Simulation summary

When the gas-phase dissociation Al(iPr)Cl2 → AlCl2 + iPr is calculated with ωB97M-V//ωB97X-D3(BJ) (remark: not checked against measurements), the BDE(0 K) is 3.19 eV. When the gas-phase dissociation InH2(SiMe3) → InH(SiMe3) + H is calculated with CCSD(T)//ωB97X-D3(BJ) (remark: not checked against measurements), the BDE(0 K) is 2.96 eV. When the gas-phase dissociation SiBrI3 → SiI3 + Br is calculated with CCSD(T)//ωB97X-D3(BJ) (remark: not checked against measurements), the BDE(0 K) is 3.53 eV. We ran B2GP-PLYP-D3(BJ)//ωB97X-D3(BJ) on the dissociation of CoCl(NH₂) into Co(NH₂) and Cl in the gas phase (remark: not checked against measurements; an electronic state is unsure) and found that its BDE(0 K) is 4.69 eV. When the dissociation of COF₂ into CF₂ and O in the gas phase is calculated with CCSD(T)//ωB97X-D3(BJ) (remark: not checked against measurements), the BDE(0 K) is 6.69 eV. We ran B2GP-PLYP-D3(BJ)//ωB97X-D3(BJ) on the gas-phase dissociation TiMeCl → TiCl + CH3 (remark: not checked against measurements) and found that its BDE(0 K) is 2.70 eV. When gas-phase Mo(CO)₂(NH₃) fragmentation yielding Mo(CO)(NH₃) and CO is calculated with CCSD(T)//ωB97X-D3(BJ) (remark: not checked against measurements; some of this molecule's thresholds have a large triples correction; a ground state's spin is unsure), the BDE(0 K) is 1.93 eV. We ran r2SCAN-D4//ωB97X-D3(BJ) on the gas-phase dissociation Si(SiMe3)Cl3 → Si(SiMe3)Cl2 + Cl (remark: not checked against measurements) and found that its BDE(0 K) is 4.51 eV. We ran PBE0-D3(BJ)//ωB97X-D3(BJ) on the gas-phase dissociation Si(NH2)(OMe)3 → Si(OMe)3 + NH2 (remark: not checked against measurements) and found that its BDE(0 K) is 4.73 eV. When the gas-phase dissociation CoCl2(PMe3) → CoCl(PMe3) + Cl is calculated with PBE0-D3(BJ)//ωB97X-D3(BJ) (remark: not checked against measurements), the BDE(0 K) is 3.65 eV. We ran ωB97M-V//ωB97X-D3(BJ) on the gas-phase dissociation Zr(vinyl)Cl3 → Zr(vinyl)Cl2 + Cl (remark: not checked against measurements) and found that its BDE(0 K) is 4.89 eV. When the gas-phase dedimerization of (ZnF₂)2 to 2 ZnF₂ is calculated with PBE0-D3(BJ)//ωB97X-D3(BJ) (remark: not checked against measurements), the BDE(0 K) is 1.24 eV. When the gas-phase dissociation Cu(NH2)(acac) → Cu(acac) + NH2 (acac: acetylacetonato) is calculated with B2GP-PLYP-D3(BJ)//ωB97X-D3(BJ) (remark: not checked against measurements; the double hybrid and the other functionals disagree), the BDE(0 K) is 1.67 eV. We ran ωB97M-V//ωB97X-D3(BJ) on the gas-phase dissociation GaMe(OH)2 → GaMe(OH) + OH (remark: not checked against measurements) and found that its BDE(0 K) is 4.45 eV. When the dissociation of MoF₂(NH₂) into MoF(NH₂) and F in the gas phase is calculated with PBE0-D3(BJ)//ωB97X-D3(BJ) (remark: not checked against measurements), the BDE(0 K) is 5.39 eV. We ran PBE0-D3(BJ)//ωB97X-D3(BJ) on the gas-phase dissociation SiHClI → SiHI + Cl (remark: not checked against measurements) and found that its BDE(0 K) is 3.48 eV. When the gas-phase dissociation Ir(iPr-amd)(CO) → Ir(iPr-amd) + CO (iPr-amd: N,N'-diisopropylacetamidinato) is calculated with PBE0-D3(BJ)//ωB97X-D3(BJ) (remark: not checked against measurements), the BDE(0 K) is 3.39 eV. When gas-phase RuCl₂(CO) fragmentation yielding RuCl₂ and CO is calculated with ωB97M-V//ωB97X-D3(BJ) (remark: not checked against measurements), the BDE(0 K) is 1.13 eV. When the dissociation of OsI₄ into OsI₃ and I in the gas phase is calculated with B2GP-PLYP-D3(BJ)//ωB97X-D3(BJ) (remark: not checked against measurements), the BDE(0 K) is 2.64 eV. When the gas-phase dissociation ScFCl2 → ScFCl + Cl is calculated with ωB97M-V//ωB97X-D3(BJ) (remark: not checked against measurements), the BDE(0 K) is 5.18 eV. When the dissociation of RuI₂(CO)₄ into RuI(CO)₄ and I in the gas phase is calculated with ωB97M-V//ωB97X-D3(BJ) (remark: not checked against measurements), the BDE(0 K) is 2.16 eV. We ran PBE0-D3(BJ)//ωB97X-D3(BJ) on the gas-phase dissociation TaCl2(NH2) → TaCl2 + NH2 (remark: not checked against measurements; a ground state's spin is unsure) and found that its BDE(0 K) is 4.33 eV. When the gas-phase dissociation MoCl5(SMe) → MoCl4(SMe) + Cl is calculated with ωB97M-V//ωB97X-D3(BJ) (remark: not checked against measurements; spin-contaminated), the BDE(0 K) is 1.10 eV. When the gas-phase dissociation Si(iPr)Cl2 → SiCl2 + iPr is calculated with ωB97M-V//ωB97X-D3(BJ) (remark: not checked against measurements), the BDE(0 K) is 1.61 eV.